{"formula": "amorphous InGaZnO₄ generated with a cooling rate of 270 K/ps", "case": "O atom (of a hydroxyl; neighbours In at 2.18 Å (which has 6 O), In at 2.23 Å (6 O); H at 0.992 Å; 0.99 Å from the defect) at interstitial H (charge -1; as a hydroxyl; nearest metals Zn at 2.6 Å, In at 2.6 Å, In at 2.7 Å, Ga at 3.0 Å and In at 3.4 Å)", "xc": "LAK on r2SCAN geometries", "remark": "such values missed their lab check; a learned potential made the glass; metals trap two of the electrons, and in HSE06 such forms are almost never as stable as charge +1", "¹⁷O QCC (C_Q) [MHz]": 6.45, "quadrupolar asymmetry": 0.50}